polar orthorhombic (Pca21) Hf0.5Zr0.5O2 with Sr on 3.12% of the cation sites and compensating vacancies on 1.56% of the O sites ((001) film at +2% biaxial strain, one quasi-random Zr16Hf15SrO63 cell) was studied in r²SCAN+rVV10, where its average effective coordination number of Sr equals 6.4, its mean bond length of strontium atoms equals 2.462 Å, its average effective coordination number of Hf equals 6.5, its mean bond length of hafnium atoms equals 2.139 Å, its average effective coordination number of Zr equals 6.5 and its mean bond length of zirconium atoms equals 2.154 Å.
Within r²SCAN+rVV10, tetragonal (P42/nmc) ZrO2:Sr with Sr at a cation-site fraction of 3.12% and compensating V_O at an O-site fraction of 1.56% (in-plane cell vectors of the polar phase's (111) plane scaled by -2% biaxial strain, own orientation of lowest energy, one special quasi-random Zr31SrO63 cell) is found to have an average effective coordination number of Sr of 7.2, a mean bond length of strontium atoms of 2.473 Å, an average effective coordination number of Zr of 6.6, a mean bond length of zirconium atoms of 2.144 Å, an average effective coordination number of O of 3.3 and a mean bond length of oxygen atoms of 2.147 Å.